Computed values

| formula | space group | system | method | remark | formation enthalpy [eV] |
|---|---|---|---|---|---|
| Sr3TaTi2O9 | No. 164 | neutral strontium monovacancy (site 2 of 2), relative to the pure elements, supercell of 30 atoms | SOGGA | doubtful: it includes the strain energy of another functional's geometry | 3.87 |
| Zr4BN3 | No. 221 | neutral nitrogen monovacancy, relative to the pure elements, supercell of 32 atoms | vdW-DF3-opt2 | doubtful: it includes the strain energy of another functional's geometry | 3.83 |
| Ti2PdN | No. 194 | neutral interstitial palladium, relative to the pure elements, supercell of 32 atoms | SevenNet-l3i5 (machine-learned potential) | - | 4.42 |
| Mn11Si5 | Pm-3m | neutral Mn-on-Si antisite (site 3 of 3), 32-atom cell, Si-rich | PBEsol | doubtful | 1.99 |
| Ba2Mg4Sn3Bi | No. 115 | neutral magnesium monovacancy (site 2 of 3), relative to the pure elements, supercell of 30 atoms | HSE06 | doubtful: it includes the strain energy of another functional's geometry | 2.01 |
| MnZnTi2O6 | No. 146 | neutral zinc-on-titanium antisite (site 2 of 2), relative to the pure elements, supercell of 40 atoms | PBEsol | - | 4.62 |
| ordered In0.875Ga0.125P0.875Sb0.125 | No. 8 | neutral indium monovacancy (site 5 of 7), relative to the pure elements, supercell of 32 atoms | PET-OMat-S (machine-learned potential) | - | 3.50 |
| Zr7In | No. 225 | neutral zirconium-on-indium antisite, supercell of 32 atoms, under indium-rich conditions | PBEsol | - | 0.91 |
| PbCd2Hg2Se5 | No. 1 | neutral mercury-on-selenium antisite (next to 3 Cd and 1 Hg), relative to the pure elements, supercell of 30 atoms | HSE06 | doubtful: it includes the strain energy of another functional's geometry | 2.45 |
| MnCo7 | No. 123 | neutral manganese monovacancy, supercell of 32 atoms, under cobalt-rich conditions | PET-OMat-S (machine-learned potential) | - | 2.13 |
| La2O | No. 123 | neutral hydrogen interstitial, supercell of 24 atoms, under lanthanum-rich conditions | HSE06 | doubtful: it includes the strain energy of another functional's geometry | -0.76 |
| NiAgCu2 | No. 123 | neutral copper monovacancy, relative to the pure elements, supercell of 32 atoms | r2SCAN | - | 1.15 |
| Sc7Ge2Te2 | No. 44 | neutral tellurium-on-germanium antisite, relative to the pure elements, supercell of 33 atoms | HSE06 | doubtful: it includes the strain energy of another functional's geometry | -0.05 |
| CaInAlF6 | No. 149 | neutral hydrogen interstitial, relative to the pure elements, supercell of 27 atoms | r2SCAN | - | 1.47 |
| PtPb3Bi | No. 136 | neutral lead monovacancy (4-fold site), relative to the pure elements, supercell of 40 atoms | LDA | doubtful: it includes the strain energy of another functional's geometry | 1.74 |
| CuIn | P63/mmc | neutral Cu-on-In antisite, 24-atom cell, Cu-rich | optB88-vdW | doubtful: it includes the strain energy of another functional's geometry | 0.40 |
| Zr2Fe3Ni | No. 166 | neutral iron-on-zirconium antisite, relative to the pure elements, supercell of 24 atoms | PBEsol | not the ground state | 0.99 |
| LaCu4AsP2 | No. 129 | neutral interstitial copper, relative to the pure elements, supercell of 32 atoms | vdW-DF-C09 | doubtful: it includes the strain energy of another functional's geometry | 0.41 |
| V2AlN | No. 166 | neutral vanadium-on-aluminum antisite, relative to the pure elements, supercell of 28 atoms | rMS-RPBEl | doubtful: it includes the strain energy of another functional's geometry | -0.36 |
| Ba2Pt6GaAs | No. 166 | neutral interstitial barium, relative to the pure elements, supercell of 30 atoms | MS1 | doubtful: it includes the strain energy of another functional's geometry | 1.53 |
| Ga2AlP2As | No. 1 | neutral gallium monovacancy (site 3 of 4), relative to the pure elements, supercell of 24 atoms | SCAN | doubtful: it includes the strain energy of another functional's geometry | 4.19 |
| La2MnIr3Si4 | No. 115 | neutral silicon monovacancy (site 2 of 3), relative to the pure elements, supercell of 30 atoms | r2SCAN | - | 2.43 |
| La2Rh3AuSb4 | No. 115 | neutral rhodium-on-antimony antisite (site 3 of 3), relative to the pure elements, supercell of 30 atoms | vdW-DF2 | doubtful: it includes the strain energy of another functional's geometry | 0.86 |
| CaCu3Sn4O12 | No. 204 | neutral copper monovacancy, relative to the pure elements, supercell of 40 atoms | LDA | doubtful: it includes the strain energy of another functional's geometry | 2.23 |
| ordered In0.375Ga0.625N | No. 6 | neutral indium monovacancy (site 2 of 3), relative to the pure elements, supercell of 32 atoms | PBEsol | - | 6.07 |
| FePd9Sn2 | No. 123 | neutral hydrogen interstitial, relative to the pure elements, supercell of 24 atoms | MACE-MPA-0 (machine-learned potential) | - | -0.22 |
| Mg4Pt5Al | No. 123 | neutral magnesium-on-platinum antisite (site 1 of 3), relative to the pure elements, supercell of 40 atoms | r2SCAN | - | 1.69 |
| RhAgTe4 | No. 10 | neutral tellurium monovacancy (3-fold site), relative to the pure elements, supercell of 24 atoms | HSE06 | doubtful: it includes the strain energy of another functional's geometry | 1.27 |
| MgSn3Zn2O6 | No. 8 | neutral magnesium-on-zinc antisite (site 1 of 2), relative to the pure elements, supercell of 24 atoms | HSE06+D3(BJ) | doubtful: it includes the strain energy of another functional's geometry | -2.31 |
| TiRuNiAl | No. 216 | neutral titanium-on-nickel antisite, relative to the pure elements, supercell of 32 atoms | PBEsol | - | 0.69 |
| Fe6Ga2Al | No. 12 | neutral aluminum-on-iron antisite (next to 1 Al, 9 Fe and 4 Ga), relative to the pure elements, supercell of 27 atoms | BEEF-vdW | doubtful: it includes the strain energy of another functional's geometry | 0.01 |
| scandium tantalate | No. 10 | neutral tantalum monovacancy, relative to the pure elements, supercell of 24 atoms | r2SCAN-L | doubtful: it includes the strain energy of another functional's geometry | 13.70 |